half-Heusler TiIrSb, at 2 GPa / r²SCAN / lowest zone-center optical phonon frequency (negative if imaginary): 196.3 cm⁻¹
NaSrCdBi [#216] / HSE (remark: doubtful: the gap is so narrow that the bands may be crossed or inverted) / calculated minimum vertical band gap: 0.101 eV
Fe5Rh [C2/m] / vdW-DF-C09 / electronic DOS in a window of about ±0.2 eV centered on the Fermi energy: 0.723 states/eV per atom / degree of spin polarisation around EF: 8.92 % / maximum spin magnetic moment on a single atom: 2.684 μB
In2AlGaB2P6 [#1] / HSE / calculated minimum vertical band gap: 1.468 eV
SrPdAg4 [#216] / GGA-PBEsol / K0: 87 GPa
Sr2MnZnO2Se2 [#8] / GGA-PBEsol / arithmetic mean of the Voigt and Reuss shear moduli: 27.74 GPa / E_VRH: 72.22 GPa / maximum zone-centre phonon frequency ω_max of the modelled cell: 606.5 cm⁻¹ / maximum spin magnetic moment on a single atom: 3.578 μB / Poisson's ratio from the Hill-averaged bulk and shear moduli: 0.302 / longitudinal sound speed in the polycrystalline material: 4.431 km/s
Ba2SrV2O8 [#166] / DD-r²SCANH / calculated energy gap: 6.83 eV
Mg2Cu3In [Cmmm] / HSE / lowest zone-center optical phonon frequency (negative if imaginary): 51.54 cm⁻¹
HgZn3SeTe3 [#25], +3.38% shear strain between [100] and [010] / SevenNet-l3i5 (machine-learned potential) / lowest zone-center optical phonon frequency (negative if imaginary): 26.39 cm⁻¹
In3NAsSb [#156], +1% uniaxial strain along [1-100], other dimensions held / HSE12 / calculated energy gap: 0.00 eV
Hg5S4Te [#156] / DFT-LDA (remark: doubtful: it includes the strain energy of another functional's geometry) / formation energy per atom: -0.21 eV per atom
Mg4CuGa [#97], +3% biaxial strain in the (100) plane, other dimensions held / GGA-PBEsol / electronic DOS in a window of about ±0.2 eV centered on the Fermi energy: 0.377 states/eV per atom / strain energy: 11.15 meV atom⁻¹ / direction-averaged in-plane stress σip (positive for tension): 3.006 GPa